Computed values

Compound, Space group, Case, Method, Remark, Relative energy (lowest-energy step site set to zero) [eV]
Ru, "P63/mmc, hexagonal", "adsorbed atomic S on the (0001) surface, unreconstructed stepped (01-19), A/B alternating step sequence, 10.5 Å mean terrace width, fcc-hollow S at the A step (close-packed, square microfacet) every 8.1 Å along the step, bonded to 1 foot and 2 terrace Ru", DFT (PBEsol), not checked against measurements; on a coarse k-mesh; may be a saddle, 0.53